ZnO(0001) (wurtzite, hydroxylated, 5.6 bridging OH/nm²), surface Zn atom (bonded to 3 O, and to O of the adsorbate; 1.4 Å below the adsorbate-free surface's top heavy atom) beside the adsorbed product of the step OH* + MeOH → OMe* + H2O, coverage = 0.92/nm2 by HSE06 ΔSCF on r²SCAN+rVV10 geometries (remark: the slab has an unscreened polarization field; the slab's own field lowers the top's lines by roughly 0.2 eV against the substrate's; its calibration, in a metal, may not carry over; the product may have lower forms) -> core-level Zn 2p3/2 binding energy (from the vacuum level of the adsorbate-free surface, calibrated to one measured line) 1024.40 eV